Calculations on the sublimation 1/2 In2(CH2SiMe3)4(OiPr)2(s) → InC11H29OSi2(g) (CH2SiMe3 has SMILES C[Si](C)(C)[CH2-]) (molecular crystal, space group P-1, 2 formula units per primitive cell) with r2SCAN-D4//rev-vdW-DF2 (remark: the same calculation in rev-vdW-DF2 missed its lab check on differences between like compounds) yield a static sublimation energy (no vibrations) of 176.4 kJ/mol and a sublimation enthalpy at 298 K (estimated as the static energy minus 2RT) of 171.5 kJ/mol.
With RPBE-D3//r2SCAN+rVV10, we obtain for AlMe3 adsorbed on fluorinated anatase TiO2(001), with 4.7 terminal F per nm² (non-dissociative adsorption, θ = 0.78 nm⁻²) (remark: not checked against measurements; the real surface's reconstruction is left out; at best metastable, as a reacted form is lower in r2SCAN+rVV10) an adsorption energy (against half a free Al2Me6 molecule) of -0.66 eV.
Calculations on the decomposition of chemisorbed or physisorbed CHNH2 to surface-bound CNH2 and H on Al/Rh-terminated RhAl(110) with RPBE//rev-vdW-DF2 (remark: not checked against measurements) yield a reaction energy (each species adsorbed separately) of -0.11 eV.
With r2SCAN+rVV10, we obtain for the band of the antisymmetric Hf-O stretch of O bonded to three Hf (mixed with the bend of OH bonded to three Hf; skeletal bend at Hf bonded to six O; the highest in wavenumber of 3 such; one mode per cell) at the reacting site after the step O-H* + HfCl4 → O-HfCl3* + HCl on hydroxyl-covered monoclinic HfO2(001) with 7.6 bridged OH groups per nm² (1.1 nm² supercell) (remark: not checked against measurements; the product may have lower forms) an infrared intensity (per cell, field normal to the surface) of 120 km/mol.
Calculations on a Mo atom (in Cl3MoO; bonded to O and 3 Cl, and to Co of the surface) of the adsorbed product of the step MoOCl4 → MoOCl3* + Cl* on pristine cobalt (0001) substrate (surface concentration Γ = 1.19 nm⁻²) with r2SCAN ΔSCF on r2SCAN+rVV10 geometries (remark: its lab check passed, but had no case like this; its calibration, in a metal, may not carry over; the product may have lower forms; about the mean of a spin-split line; less sure for a transition metal in a compound) yield a core-level Mo 3d5/2 binding energy (from the Fermi level, calibrated to one measured line) of 228.55 eV.
With optB86b-vdW, we obtain for an anti-aligned PtSe2 bilayer in the AbC AcB registry (layers pressed together at 1 GPa, registry given from bottom to top, anions as capital letters) (remark: not checked against measurements; sensitive to the choice of valence shells) an interlayer spacing between the facing atomic planes of 2.688 Å.
Calculations on an O atom (bonded to 3 Ga; 3.60 Å from the defect) at an O vacancy (charge 0; the missing O was bonded to 3 Ga; nearest metals Ga at 1.3 Å, Ga at 1.8 Å, Ga at 1.9 Å, Ga at 3.2 Å and Ga at 3.4 Å) in Ga2O3 in the amorphous phase with r2SCAN meta-GGA (remark: not checked against measurements; a learned potential made the glass; includes a lasting rearrangement of the glass; with the core hole its sign may differ) yield an initial-state O 1s binding-energy shift (relative to its element's mean in the defect-free film) of 0.89 eV and an initial-state O 1s binding-energy shift (relative to the same atom without the defect) of 0.04 eV.
Calculations on a free-standing wurtzite (P6_3mc) GaN(10-10) slab with 6 cation layers (pristine surfaces, 2D lattice optimized, areas of the initial as-cut cell) with one-shot HSE06 on r2SCAN+rVV10 orbitals and geometries (remark: not checked against measurements; the k-mesh can miss a band edge) yield an ionisation energy (mean of both faces) of 6.51 eV, an electron affinity (mean of both faces) of 3.64 eV and a computed band gap (counting any surface states) of 2.87 eV.
With rev-vdW-DF2, we obtain for W(CH3NCH2) on W(110) a longest C-N bond length within the adsorbate of 1.47 Å.
With scalar-relativistic ωB97M-V, we obtain for a pair of neutral H and La atoms in vacuum (lowest-energy state found, zero impact parameter, as a function of c.m. collision energy) (remark: not checked against measurements) a distance of closest approach (at 1000 eV) of 0.2164 Å and a distance of closest approach (at 3000 eV) of 0.116 Å.
With PBEsol on HSE06+D3(BJ) geometries, we obtain for an O dangling bond (backed by one Al) (charge +1; 0.2 Å into the amorphous Al2O3 from the interface; nearest its centre are O at 0.0 Å, S at 1.5 Å and Al at 1.9 Å) in a stack of amorphous Al2O3/monolayer MoS2 stack (remark: atoms' shifts narrowly missed their lab check; one small model of the interface; atoms move off their sites) an initial-state O 1s binding-energy shift caused by the defect (one atom 0.0 Å from the defect's centre) of 2.09 eV, an initial-state S 2p binding-energy shift caused by the defect (one atom 1.5 Å from the defect's centre) of 2.49 eV, an initial-state Al 2p binding-energy shift caused by the defect (one atom 1.9 Å from the defect's centre) of 1.00 eV, an initial-state O 1s binding-energy shift caused by the defect (one atom 2.6 Å from the defect's centre) of -0.09 eV, an initial-state O 1s binding-energy shift caused by the defect (one atom 2.8 Å from the defect's centre) of 0.43 eV and an initial-state O 1s binding-energy shift caused by the defect (one atom 3.0 Å from the defect's centre) of -0.06 eV.
With r2SCAN meta-GGA, we obtain for an O atom (bonded to 1 In, 1 Ga and 2 Zn; 3.79 Å from the defect) at interstitial H (charge -1; as a hydroxyl; nearest metals Zn at 2.4 Å, Ga at 2.5 Å, Ga at 2.6 Å, In at 2.8 Å and Ga at 2.8 Å) in a-InGaZnO (In:Ga:Zn = 2:1:2) (remark: such values missed their lab check; a learned potential made the glass; the structure isn't a minimum in HSE06; it may ionize in a larger cell; metals trap two of the electrons, and in HSE06 such forms are almost never as stable as charge +1; includes a lasting rearrangement of the glass; the sign means little, as η is near 1) a quadrupole coupling C_Q of ¹⁷O of -2.21 MHz and a field-gradient asymmetry η of 0.96.
Calculations on a (110)-cut slab of B1-MgO (Fm-3m) with 10 cationic layers and vacuum on both sides (2 × (NH in place of O) per 50 Å² on each face, 2×2 supercell) with r2SCAN+rVV10 (remark: not checked against measurements; sensitive to the arrangement of H) yield a mean bond length of NH bound to 4 cations (at the face with the lower vacuum level) of 2.16 Å, a mean Bader charge of NH bound to 4 cations (at the face with the lower vacuum level) of -1.58 e, a mean bond length of O bound to 4 cations (at the face with the lower vacuum level) of 2.01 Å and a mean Bader charge of O bound to 4 cations (at the face with the lower vacuum level) of -1.64 e.
With ωB97M-V/SMD//B3LYP-D4, we obtain for the aqueous-phase reaction Si(GeH3)2(OH)-SiH3 + H2O (Si–Si cleavage, SiGe cluster model) (3 additional explicit water molecules, pure water, direct pathway without an adduct) (remark: this method missed its lab check; the change with temperature is unreliable) a Gibbs energy barrier at 80 °C (largest rise from the reactants or any minimum reached first) of 113.4 kJ/mol, a log10 of the Eyring rate per bond in s⁻¹ (80 °C, in pure water) of -3.9, a Gibbs energy barrier at 160 °C (largest rise from the reactants or any minimum reached first) of 126.3 kJ/mol and a log10 of the Eyring rate per bond in s⁻¹ (160 °C, in pure water) of -2.3.
With PBE0-D3(BJ)//ωB97X-D3(BJ), we obtain for the gas-phase dissociative ionization e⁻ + AgO → Ag⁺ + O + 2 e⁻ (remark: not checked against measurements) a thermochemical threshold energy at 0 K of 9.54 eV.
Calculations on an O atom (bonded to O and Si of the surface) of adsorbed atomic O on amorphous SiO2 bearing 4.1 OH groups per square nanometer (surface concentration Γ = 0.69 nm⁻²) with r2SCAN+rVV10 (remark: one small patch, and a learned potential made the glass; the surface is metastable, as it has a lower form; a bond of the surface opens) yield a bond length O-O (to the surface) of 1.47 Å, a bond length O-Si (to the surface) of 1.68 Å and a height above the adsorbate-free surface's top heavy atom of -2.0 Å.
Calculations on a single Au adatom on suspended single-layer 1H-MoS2 in which one vertical S pair is replaced by O with RPBE on r2SCAN+rVV10 geometries (remark: not checked against measurements) yield a barrier to pass through the sheet from where it lands of 6.23 eV.
Calculations on gaseous WO2Et2 (name: diethyldioxotungsten) with ωB97M-V//ωB97X-D3(BJ) yield a W 5d share of the extra electron's orbital in the relaxed anion of 70 %, a O 2p share of the extra electron's orbital in the relaxed anion of 10 %, a C 2p share of the extra electron's orbital in the relaxed anion of 6 %, a W 6s share of the extra electron's orbital in the relaxed anion of 6 % and a root-mean-square radius of the extra electron's orbital in the relaxed anion of 1.6 Å.
Calculations on Mo on Ta's site in amorphous Ta4N (mean over sites) with r2SCAN meta-GGA (remark: a learned potential made the glass) yield a Bader charge of Mo of -0.23 e, a Bader volume of Mo of 17.9 Å³, a magnetic moment of Mo of 0.0 μB and a distance from Mo to its nearest atom of 2.16 Å.
Calculations on Cl on C's site in 4H-SiC [P63mc] (on the 2b site with 4 Si neighbours at a mean 1.88 Å) with DD-RSH-CAM (remark: this charge state isn't settled) yield a distance from the Cl atom to its nearest neighbour, Si (charge +3) of 2.27 Å, a displacement of the Cl atom from the lattice site (charge +3) of 0.01 Å, a distance from the Cl atom to its nearest neighbour, Si (charge +2) of 2.26 Å, a displacement of the Cl atom from the lattice site (charge +2) of 0.01 Å, a distance from the Cl atom to its nearest neighbour, Si (charge 0) of 2.24 Å and a displacement of the Cl atom from the lattice site (charge 0) of 0.03 Å.
Calculations on an O atom (bonded to H and O, and to Al of the surface) of intact adsorbed H2O2 on clean α-Al2O3(0001) slab (surface concentration Γ = 0.73 nm⁻²) with HSE06 ΔSCF on r2SCAN+rVV10 geometries (remark: less sure, as electrons probably drifted into a level that the hole pulls down) yield a core-level O 1s binding energy (from the vacuum level of the adsorbate-free surface, calibrated to one measured line) of 540.87 eV and a core-level O 1s binding-energy shift (relative to the substrate's own line) of 5.64 eV.
Calculations on substitutional Cl at a site 4.0 Å below the Rh(110) surface with RPBE on rescaled rev-vdW-DF2 geometries (remark: the same calculation in rev-vdW-DF2 missed its lab check on pure metals) yield a substitution energy (Cl taken from gaseous HCl minus ½ H2, Rh returned to solid Rh) of 3.83 eV and a segregation energy (from the like site 5.2 Å deep, negative if this site is favored) of -0.01 eV.
Calculations on gaseous [V(SMe)4]2 with PBE0-D3(BJ) (remark: a ground state's spin is unsure) yield a dipole moment of 2.31 D, a HOMO energy of -5.98 eV, a computed HOMO-LUMO gap of 2.89 eV, a zero-point energy of 831.1 kJ/mol, a standard entropy at 298 K of 860 J/(mol K) and a harmonic wavenumber of the strongest infrared band of 408 cm-1.
Calculations on the aqueous cleavage of the Ge-H bond of GeH(GeH3)2-H (a cluster model of germanium) by OH⁻ (no further explicit waters, etchant at 1 mol/L, direct path with no adduct) with ωB97M-V/C-PCM//B3LYP-D4 (remark: this method missed its lab check; no saddle was found, so a constrained structure stands in for it; with so few waters the separated reactants lie too high, so the etchant seems too reactive) yield a Gibbs energy of the first transition state relative to the separated reactants (Ge-O forms and Ge-H breaks, 25 °C) of 46.6 kJ/mol.